Crystal & Space group & Theory & Remark & Result \\
\hline
InGaAsSb & No. 119 & PET-OMat-S (machine-learned potential) & - & energy relative to the Pmm2 ordering 3.939 meV atom⁻¹ \\
PbRuO3 & Pm-3m & DFT-PBEsol & - & magnetic moment per atom 0.24 μ_B/atom \\
PbSrRu$_{2}$O$_{6}$ & No. 99 & SevenNet-0 (machine-learned potential) & without LO-TO splitting & highest optical phonon frequency at Γ 493 cm-1 \\
rock-salt CaSe & Fm-3m & r2SCAN+D3(BJ) & - & atomic volume 25.7 A^3/atom \\